DFT-PBEsol gives the (11-20) surface of PtHg2GaPb2 (R-3m) (9.5 Å film) an electronic DOS in a window of about ±0.2 eV centered on the Fermi energy of 0.413 states/eV per atom.

WC predicts that an atomically thin sheet of HfSnSe3Te (Cm, monoclinic) (2 layers thick) has an electronic DOS in a window of about ±0.2 eV centered on the Fermi energy of 0.217 states/eV per atom.

PBE+D3(BJ) predicts that a sheet of GeSe2 (P-3m1) (2 layers) has an electronic DOS in a window of about ±0.2 eV centered on the Fermi energy of 0.254 states/eV per atom.

DFT-PBE gives a (0001)-oriented Ni2In3 surface (P-3m1, trigonal) (5.4 Å slab) an electronic DOS in a window of about ±0.2 eV centered on the Fermi energy of 0.712 states/eV per atom.